Simulation summary

When an O atom (neighbours Zn at 1.92 Å (which has 3 O), In at 2.10 Å (5 O), Zn at 2.11 Å (5 O), In at 2.19 Å (5 O); 2.94 Å from the defect) at an O vacancy holding one H (charge +1; as H on metal; the missing O was bonded to 1 In and 3 Zn; nearest metals Zn at 1.9 Å, Zn at 1.9 Å, In at 2.4 Å, Zn at 2.8 Å and In at 3.0 Å) in amorphous In-Zn oxide (In:Zn = 1:2) is calculated with HSE06 on r²SCAN geometries (remark: such values missed their lab check; a learned potential made the glass; includes a lasting rearrangement of the glass), the ¹⁷O QCC (C_Q) is 1.20 MHz and the EFG asymmetry parameter η is 0.89.
We ran HSE06 on the C_{Si}-S_{Si} complex in diamond cubic Si (minimum-energy configuration at every charge state) and found that its min eig(Pij), elastic dipole tensor, q = +1, EF − E_VBM = 0 (positive for expansion) is -16.9 eV, its middle eigenvalue of the elastic dipole tensor, charge state +1, EF at the valence band maximum (positive for lattice expansion) is -16.9 eV and its maximum eigenvalue of the elastic dipole tensor Pij for q = +1 and EF = E_VBM (positive = expansive) is 3.2 eV.
We ran HSE06 on vanadium replacing Y in cubic Y₂O₃ (space group Ia3̄, cubic) (6-fold O-coordinated Y site, mean distance 2.28 Å, total magnetic moment 1 μB for q = +3 and 0 μB for q = +2) (remark: from an extrapolated curve; such values missed their lab check) and found that its reorganization energy in charge state +3, from the optimized geometry of charge state +2 is 1.16 eV and its Huang–Rhys factor S for relaxation in charge state +3 from the geometry of charge state +2 is 33.
When an O atom (bonded to 3 In; 3.17 Å from the defect) at an O vacancy with one H 2.7 Å away (charge -1; as H on metal; the missing O was bonded to 2 In and 1 Zn; the metals nearest to the vacant site are Zn at 1.7 Å, In at 1.7 Å, In at 2.3 Å, Zn at 3.2 Å and In at 3.3 Å) in amorphous InGaZnO4 of low density (5.53 g/cm³) is calculated with r2SCAN (remark: not checked against measurements; a learned potential made the glass; metals trap two of the electrons, and in HSE06 such forms are almost never as stable as charge +1; without the cell's charged background, about 0.2 eV higher per unit of positive charge; with the core hole its sign may differ), the initial-state O 1s core-level shift (CLS) from the mean O binding energy in the defect-free film is -0.82 eV and the initial-state O 1s core-level binding energy shift relative to the same atom in the defect-free structure is -0.23 eV.
We ran RPBE//rev-vdW-DF2 on ZrHBr₃/D0_23-ZrAl₃(110) (Al-terminated) (remark: the same calculation in rev-vdW-DF2 missed its lab check) and found that its E_f [reference phases: Zr(s), HBr(g), H₂(g)] is -5.53 eV.
When Ge–Ge oxidation by H₂O₂(aq) in the GeH(GeH₃)₂-GeH₃ cluster model of Ge (3 extra explicit waters, c(etchant) = 1 mol/L, oxidation in one step) is calculated with ωB97M-V/SMD//B3LYP-D4 (remark: this method missed its lab check; ωB97M-V's barriers for Ge and SiGe are far above those from measured etch rates), the decadic logarithm of the Eyring–Polanyi rate per bond in s⁻¹ at 25 °C with etchant at 1 mol dm⁻³ is -17.9 and the log k2 (Eyring, per bond, k2 in M⁻¹ s⁻¹, 25 °C, infinite dilution) is -17.9.
When one rhodium atom incorporated at the ruthenium lattice site 4.2 Å below the ruthenium/silicon-terminated (110) surface of RuSi with the CsCl-type structure is calculated with r²SCAN+rVV10 on rescaled rev-vdW-DF2 geometries (remark: the same calculation in rev-vdW-DF2 missed its lab check on pure metals), the substitution energy of Rh for Ru relative to bulk Rh and bulk Ru is 0.01 eV.
We ran PBEsol on titanium-doped tetragonal-phase Hf₀.₇₅Zr₀.₂₅O₂ (P42/nmc), doping level 6.25% of cation sites (unstressed, disorder represented by a single Hf₂₃Zr₇Ti₂O₆₄ quasirandom cell) (remark: not checked against measurements) and found that its calculated energy gap (counting any defect levels) is 3.44 eV.
When the gas-phase dissociative ionization e⁻ + Zr(OMe)4 → Zr(OMe)3⁺ + OCH3 + 2 e⁻ is calculated with CCSD(T)//ωB97X-D3(BJ) (remark: not checked against measurements), the thermochemical threshold at 0 K is 10.82 eV.
We ran LAK on r²SCAN geometries on wurtzite CdSe (P63mc) with Al on 2.78% of the Cd sites (4.9×10²⁰ cm⁻³) (periodic array of neutral dopants, at the undoped r2SCAN+rVV10 lattice, no spin-orbit coupling) (remark: the same calculation in HSE06 missed its lab check) and found that its calculated energy gap change of the dopant-free host with an equal number of excess electrons in a homogeneous neutralizing background is -0.003 eV, its optical gap widening in a charged cell of the undoped host with as many extra electrons and a uniform positive background is 1.157 eV, its optical effective mass of the undoped host with the same number of electrons added in a jellium background is 0.337 m_e and its unscreened Drude plasma energy with the dopants replaced by jellium at the same free-electron density is 1.41 eV.
We ran optB86b-vdW on a MoSe₂ monolayer on a polar CuBiP₂Se₆ monolayer (2×2 on 1×1 unit cells, mismatch taken up by the polar layer, its dipole directed away from MoSe₂, which is on the side opposite the Cu atoms) (remark: not checked against measurements; sensitive to the choice of valence shells) and found that its interlayer binding energy is 20.12 meV/Å² and its perpendicular distance between facing atomic planes of neighbouring layers is 3.360 Å.
We ran r2SCAN on the metal with the most spin at an O vacancy holding one H (charge 0; with one electron trapped on metals) in Ga₂O₃ in the amorphous phase (remark: not checked against measurements; a learned potential made the glass; this method's Ga and In couplings were 30 to 70% too small in two measured radicals; the isotropic part lacks core polarization; such forms are almost never the stable ones; some sites may ionize in a larger cell) and found that its site-averaged isotropic hyperfine coupling constant of ⁶⁹Ga over 33 sites where that is Ga is 2907 MHz, its lowest isotropic hyperfine constant a_iso for ⁶⁹Ga of 33 sites where that is Ga is 980 MHz, its highest ⁶⁹Ga Fermi-contact hyperfine coupling across 33 sites where that is Ga is 4874 MHz, its variation (1σ) of the isotropic hyperfine coupling constant of the ⁶⁹Ga nucleus over 33 sites where that metal is Ga is 1146 MHz and its isotropic ⁶⁹Ga hyperfine coupling (mean over the 18 sites where it's bonded to 3 O) is 3037 MHz.
When the band of the Si-O stretch of OH bonded to Si (one mode per cell) at the reacting site after the step O-H* + SiMe3Cl → O-SiMe2Cl* + CH4 on SiO₂ (amorphous, surface OH: 4.1 nm⁻²) (1.5 nm² supercell) is calculated with PBEsol (remark: not checked against measurements; one small patch, and a learned potential made the glass; the product may have lower forms; less sure, as it couples to atoms that were held), the IR intensity per cell with the field normal to the surface is 45 km/mol.
We ran PBEsol ΔSCF on HSE06 geometries on a Ga atom (bonded to 3 N at 1.97 to 2.08 Å and 1 Ga at 2.67 Å; 1.8 Å from the defect's centre; 0.9 Å into the GaN from the interface at the Ga face (0001) of GaN) at an N vacancy (charge -1; 1.6 Å into the GaN from the interface at the Ga face (0001) of GaN) in a stack of coherently strained Al₀.₂₅Ga₀.₇₅N on GaN(0001) (remark: atoms' shifts narrowly missed their lab check; one small model of the interface; the alloy is an ordered stand-in) and found that its ΔEB(Ga 2p) with respect to the mean EB inside the GaN without the defect is -0.73 eV, its Ga 2p core-level shift in the initial-state approximation, relative to the average for atoms inside the GaN in the absence of the defect is -0.24 eV and its final-state shift ΔE_fin(Ga 2p) relative to the defect-free GaN interior mean is -0.49 eV.
We ran HSE06 on a Si dangling bond (backed by three O) with added SH near the interface of nitrided SiO2 on Si(001) (5.9 angstroms inside the SiO₂ (amorphous) from interface 1) (remark: one site in one model) and found that its M_tot (spin) for charge state 0 is 0.00 Bohr magnetons.
When an O atom (neighbours Zn at 1.93 Å (which has 4 O), Ga at 2.00 Å (5 O), Zn at 2.01 Å (4 O), Zn at 2.04 Å (5 O)) in amorphous Ga-Zn-O with Ga:Zn = 1:2 (defect-free quenched configuration #5, spectral broadening 1 eV, measured ZnO peak used as the energy calibration standard) is calculated with r²SCAN with a full core hole (remark: not checked against measurements; a learned potential made the glass), the oxygen K-edge photoabsorption cross section at peak 1 of 3 is 0.85 Mb, the O K-edge XAS peak cross-section (peak 2 of 3) is 0.78 Mb and the σ_abs at the 3rd of 3 O K-edge peaks is 0.73 Mb.
When the reaction Cu(Me-amd)* → Cu(CH3NC(CH3)NCH2)* + H* on Al-terminated θ-CuAl2(001) precovered with 6.2 C2H5 per nm² (1.46 nm² cell, Me-amd: N,N'-dimethylacetamidinate) is calculated with harmonic transition-state theory on RPBE//rev-vdW-DF2 (remark: the layer has a lower arrangement that the search missed; the surface itself rearranges; the layer rearranges into a higher form than its reference, and a lower one may exist; may be too fast, as any rise to the separated fragments isn't counted), the decadic logarithm of the reactive sticking coefficient at 300 °C in the absence of blocking by the layer is -23.9.
We ran ωB97X-D3(BJ) on the TS of the ligand exchange SiH(CH₃)₃(g) + SiCl(CH₃)₃(g) → SiHCl(CH₃)₂(g) + Si(CH₃)₄(g) (step 2 of the 2-step singlet mechanism) and found that its r_Si–C (bond formed during the reaction) is 1.93 Å and its Si-C Mayer bond order (bond formed by the reaction) is 0.92.
We ran ωB97M-V//PBE0-D3(BJ) on the gas-phase reaction Ru(CO)4(OH2) → Ru(CO)4 + H2O (remark: this method missed its lab check) and found that its reaction free energy at 298 K and 1 bar is -8 kJ/mol.
When Ga on In's site next to N on O's site in bixbyite In2O3 (space group Ia-3) (charge 0, spin 1/2, on the In site with 6 O at a mean 2.19 Å, about C1 symmetry, nucleus: O with 3 In at 2.10 to 2.20 Å and 1 Ga at 2.25 Å, 2.69 Å from the atom with the most spin) is calculated with PBEsol on HSE06 geometries, the ¹⁷O A_iso is -19.1 MHz, the ¹⁷O dipolar hyperfine coupling T (A∥ = a_iso + 2T) is -15.5 MHz, the CQ(¹⁷O) is -2.66 MHz and the integrated spin magnetization in the atom's Voronoi volume is 0.094 electrons.
When an O atom (neighbours Zn at 1.96 Å (which has 4 O), Zn at 1.98 Å (4 O), Zn at 2.02 Å (4 O), Zn at 2.09 Å (5 O)) in amorphous Ga-Zn-O with Ga:Zn = 1:1 (defect-free quenched configuration #2, spectral broadening 1 eV, measured ZnO peak used as the energy calibration standard) is calculated with r²SCAN with half a core hole (remark: such values missed their lab check; a learned potential made the glass), the O K-edge onset energy (σ = 0.25 Mb) is 532.05 eV, the O K-edge absorption centroid position in the 528–548 eV window is 538.66 eV, the O K-edge XAS peak position (1st of 2 peaks) is 534.1 eV and the energy of the 2nd of 2 peaks in the O K-edge XANES is 537.9 eV.
We ran optB88-vdW//rev-vdW-DF2 on MoOCl₄* → MoCl₄* + O* on Cl-precovered, Si-terminated Mo₃Si(110) (7.4 Cl/nm²) (1.35 nm² surface supercell) (remark: the same calculation in rev-vdW-DF2 missed its lab check on clean surfaces' barriers; the layer rearranges into a higher form than its reference, and a lower one may exist; any barrier to entering the layer is left out) and found that its transition-state energy referenced to the vapour-phase reactant is 0.19 eV.
When the 11 non-hydroxyl O atoms (those within 4 Å of the defect) at interstitial H (charge +1; as a hydroxyl; nearest metals In at 2.6 Å, In at 2.8 Å, In at 2.9 Å, In at 2.9 Å and In at 3.1 Å) in amorphous In-Zn-O with In:Zn = 5:1 is calculated with r2SCAN (remark: not checked against measurements; a learned potential made the glass; without the cell's charged background, about 0.2 eV higher per unit of positive charge), the mean initial-state ΔEB(O 1s) relative to the same atoms with no defect is 0.03 eV.
When the Zn_{Al}-Hᵢ complex in w-AlN (charge -1, spin 1/2, about Cs symmetry, nucleus: Al with 4 N at 1.84 to 1.91 Å, 3.9 Å from the atom with the most spin, mean of 2 alike) is calculated with DD-PBE0 on HSE06 geometries (remark: this charge is never the stable one; the isotropic part lacks core polarization), the isotropic hyperfine parameter a for ²⁷Al is 38.5 MHz and the b(²⁷Al) = (A∥ − A_iso)/2 is 3.51 MHz.